crystal; case; method; remark; result
HCl-adsorbed Ge(100) (θ = 3.1 HCl/nm², clean starting surface: p(2×2), buckled dimers); A = 1.28 nm² per surface cell; r2SCAN+rVV10; from a provisional projection; "⟨ICOHP⟩ of intact Ge–Ge back bonds, before modification, surface Ge sites taking up 1 added Cl -4.59 eV; ⟨ICOHP⟩ of intact Ge–Ge backbonds, after modification, surface Ge with 1 added Cl -5.04 eV"
Si0.5Ge0.5(100)-(2×1), with one H on each dimer atom, after adsorbing 2.4 HCl per nm²; 1.23 nm² cell; r2SCAN+rVV10; "a rebuilt layer, which a real surface needn't reach; from a provisional projection; one random arrangement of the alloy"; "pre-modification ⟨ICOHP(Si–Ge)⟩ over unbroken backbonds of outward-displaced surface Si coordinated by 3 added Cl -4.98 eV; mean ICOHP of unbroken Si–Ge backbonds after surface modification (lifted surface Si bound to 3 added Cl) -5.73 eV"